Calculated properties

Task: estimate the HSE06 result for Be3SeS2 (Cmc21, orthorhombic).
Answer: magnetization M 0.0 Bohr magnetons per atom

Task: estimate the r2SCAN result for the (100) surface of Ti2VWC4 (I-4m2).
Answer: surface energy per unit area 1.6 J/m^2